{"formula": "Cu2Ir2MoW3", "sg": "Pm", "xc": "DFT-PBEsol", "DOS within ~0.2 eV of EF [states/eV per atom]": 0.703}
{"formula": "CoRuMoNb", "sg": "Pmmm", "case": "+0.5% biaxial strain in the (100) plane", "xc": "DFT-PBE", "DOS within ~0.2 eV of EF [states/eV per atom]": 1.055, "⟨vF⟩ [10⁵ m/s]": 4.493}